Simulation summary

1. zinc blende copper(II) oxide, under uniaxial strain of +2.4% in the [110] direction: r²SCAN density of electronic states g(E) within roughly 0.2 eV on either side of the Fermi level 1.156 states/eV per atom, ⟨vF⟩ 2.816 10⁵ m/s, strain energy per atom 0.840 meV atom⁻¹, uniaxial stress σ (positive in tension) 1.118 GPa
2. TaNbPt3 (space group Cmcm): GGA-PBEsol (remark: doubtful) density of electronic states g(E) within roughly 0.2 eV on either side of the Fermi level 0.597 states/eV per atom
3. Ti2C (space group Cmcm), on the lattice of Ti2O: HSE density of electronic states g(E) within roughly 0.2 eV on either side of the Fermi level 0.385 states/eV per atom
4. RuPt2Zn (space group I-4m2): GGA-PBEsol density of electronic states g(E) within roughly 0.2 eV on either side of the Fermi level 0.992 states/eV per atom, ⟨vF⟩ 2.050 10⁵ m/s, polycrystalline shear modulus in the Voigt-Reuss-Hill approximation 97.05 GPa, polycrystalline Young's modulus (Hill) 258.2 GPa, elastic modulus C11 338.1 GPa, elastic modulus C12 211.2 GPa